Calculated properties

amorphous InGaO_x (In/Ga = 2/1), O atom (bonded to 3 In and 1 Ga; 3.74 Å from the defect) at an O vacancy (charge +2; the missing O was bonded to 1 In and 2 Ga; nearest metals Ga at 2.6 Å, In at 2.7 Å, In at 2.9 Å, Ga at 2.9 Å and Ga at 3.5 Å) by r²SCAN (remark: such values missed their lab check; a learned potential made the glass; includes a lasting rearrangement of the glass) -> ¹⁷O C_Q 1.96 MHz, η$_Q$ 0.85